Simulation summary

formula; symmetry; system; method; remark; result
gas-phase dissociation Rh(iPr-amd)(C2H4) → Rh(iPr-amd) + C2H4; -; iPr-amd: N,N'-diisopropylacetamidinato; PBE0-D3(BJ)//ωB97X-D3(BJ); "not checked against measurements; a ground state's spin is unsure"; bond dissociation energy at 0 K 2.01 eV
polar o-Hf0.5Zr0.5O2 co-doped with cation-site Ta (12.5%) and anion-site N (6.25%); -; stress-free, one quasi-random Hf14Zr14Ta4O60N4 cell, uniform polarization reversal with the polar and spacer layers swapping roles; r2SCAN+rVV10; not checked against measurements; "energy of the reversed state relative to the start, with the dopants left in place 40.1 meV per formula unit; spontaneous polarization (half the charge switched along c) 56.1 μC/cm²"
rutile GeO2; P42/mnm; Pd on Ge's site, charge -1, spin 1/2, about C2h symmetry, nucleus: Pd with 6 O at 1.97 to 2.08 Å, part of the defect and with the most spin; DD-PBE0 on HSE06 geometries; -; net spin on the atom (in its Voronoi cell) 0.665 electrons
cleavage of adsorbed cyclo[CH(SiCl3)CHCHCHCH] into adsorbed cyclopentadienyl and adsorbed SiCl3 on the Si-terminated Mo5Si3(110) surface; -; -; optB88-vdW//rev-vdW-DF2; not checked against measurements; reaction energy (each species adsorbed separately) -0.10 eV